First-principles data

Q: What does r²SCAN give for SrRuOsO$_{6}$ [P312, trigonal]?
A: The vibrational Helmholtz energy A$_{vib}$ at 50 K is 66 meV/atom, the vibrational Helmholtz energy A$_{vib}$ at 100 K is 64 meV/atom, the vibrational Helmholtz energy A$_{vib}$ at 200 K is 54 meV/atom, the vibrational Helmholtz energy A$_{vib}$ at 298 K is 37 meV/atom, the vibrational Helmholtz energy A$_{vib}$ at 600 K is -52 meV/atom and the vibrational Helmholtz energy A$_{vib}$ at 1000 K is -225 meV/atom.

Task: estimate the r2SCAN+SOC result for p-type conduction in Si$_{2}$TeSe$_{3}$ [Cm, monoclinic].
Answer: (PF/τ)_max (300 K) 11 ×10¹⁰ W/(m K² s), (PF/τ)_max (600 K) 23 ×10¹⁰ W/(m K² s) and (PF/τ)_max (900 K) 27 ×10¹⁰ W/(m K² s)